- amorphous InGaZnO4, Ga atom (bonded to 4 O; 3.75 Å from the defect) at an O vacancy holding one H (charge -1; as H on metal; the missing O was bonded to 2 Ga and 1 Zn; nearest metals Ga at 1.6 Å, Zn at 1.6 Å, Ga at 1.9 Å, Zn at 3.6 Å and Ga at 3.8 Å): LAK on r2SCAN geometries (remark: such values missed their lab check; a learned potential made the glass; metals trap two of the electrons, and in HSE06 such forms are almost never as stable as charge +1; includes a lasting rearrangement of the glass) C_Q(⁷¹Ga) 11.4 MHz